Simulation summary

DFT (PBEsol) run on brannerite-type CuV2O6 in No. 12 finished: formation energy = -1.9 eV/atom
PET-MAD-S 1.6 (machine-learned potential) run on AuInTe2 in I-42d finished: formation energy = -0.3 eV/atom
PET-OMat-S (machine-learned potential) run on N3 Y1 Zr2 in No. 164 finished: formation energy = -1.8 eV/atom
hybrid DFT (HSE06) run on As1 Ir1 La1 O1 in No. 129 (remark: doubtful: it includes the strain energy of another functional's geometry) finished: formation energy = -2.0 eV/atom
DFT (r2SCAN) run on Ba1 Bi2 Ga1 Li1 in No. 119 finished: formation energy = -0.7 eV/atom
DFT (r2SCAN) run on Al1 B8 Mo2 Ta1 in No. 191 finished: formation energy = -0.3 eV/atom
DFT (r2SCAN) run on Ca1 Lu2 Ru1 in No. 123 finished: formation energy = -0.3 eV/atom
DFT (r2SCAN) run on Al4 Pd1 Si1 in No. 166 finished: formation energy = -0.3 eV/atom
N12 run on C1 N5 Nb6 in No. 38 finished: formation energy = -1.0 eV/atom
hybrid DFT (HSE06) run on Al3 As2 Ga1 Sb2 in No. 156 finished: formation energy = -0.4 eV/atom
WC run on C1 Ga1 Sc2 Ti1 in No. 123 finished: formation energy = -0.7 eV/atom
DFT (PBEsol) run on Ga1 Hf4 Zn1 in No. 97 finished: formation energy = -0.3 eV/atom
rSCAN run on Ba1 Sr1 Te2 in No. 160 (remark: doubtful: it includes the strain energy of another functional's geometry) finished: formation energy = -2.0 eV/atom
DFT (r2SCAN) run on Cd1 Hg1 O2 in No. 122 finished: formation energy = -0.7 eV/atom
DFT-LDA run on Ni1 Pt2 Sc3 in No. 164 finished: formation energy = -1.0 eV/atom
PET-OMat-S (machine-learned potential) run on Nb6 V1 Zn1 in No. 139 finished: formation energy = 0.1 eV/atom
DFT-LDA run on ZrTiBr8 in P2 (remark: doubtful: it includes the strain energy of another functional's geometry) finished: formation energy = -1.6 eV/atom
hybrid DFT (HSE06) run on Hf4BN3 in Pm-3m (remark: doubtful: it includes the strain energy of another functional's geometry) finished: formation energy = -1.7 eV/atom
r²SCAN+SOC run on As1 Au1 Sn1 in No. 156 (remark: doubtful: it includes the strain energy of another functional's geometry) finished: formation energy = 0.0 eV/atom
DFT (r2SCAN) run on TiRu2 in Fd-3m finished: formation energy = -0.2 eV/atom
DFT (r2SCAN) run on Cd1 Cu4 Li5 in No. 65 finished: formation energy = 0.0 eV/atom
r²SCAN+rVV10 run on Al3 As5 Ga1 In1 in No. 160 finished: formation energy = -0.5 eV/atom
hybrid DFT (HSE06) run on NbWRhAl in P4mm (remark: doubtful: it includes the strain energy of another functional's geometry) finished: formation energy = -0.4 eV/atom
hybrid DFT (HSE06) run on Hf3TaC4 in P4/mmm finished: formation energy = -1.0 eV/atom